When ordered Cs<sub>1.5</sub>Rb<sub>0.5</sub>AuP [Pm] is calculated with r2SCAN, the ⟨d⟩ from the P site to its 2 NNs is 2.401 angstrom.